r2SCAN+rVV10 predicts that a gain peak (mostly the symmetric N-C stretch of CH3 bonded to N) in the infrared difference spectrum (after less before, reacting groups only, field normal to the surface, 20 cm-1 line width) of the step SiMe3(NMe2) → SiMe3* + NMe2* on Si(100)-p(2×2) (clean, buckled dimers) (in-plane cell area of 1.2 nm²) (remark: not checked against measurements; the product may have lower forms) has an infrared intensity gained (per cell, as that of one line of the same height) of 27 km/mol.